Simulation summary

| formula | case | theory | remark | ²H quadrupole coupling constant C_Q [MHz] | η (EFG) |
|---|---|---|---|---|---|
| amorphous InGaZnO4 (cooled at 270 K/ps) | H atom (neighbours In at 1.72 Å (which has 4 O); nearest O at 2.83 and 2.93 Å) at interstitial H (charge -1; as H on metal; nearest metals In at 1.7 Å, Zn at 3.0 Å, Ga at 3.2 Å, Zn at 3.4 Å and Zn at 3.5 Å) | HSE06 on r2SCAN geometries | such values missed their lab check, which had only other elements; a learned potential made the glass; usually not the lowest form at this charge | 0.062 | 0.02 |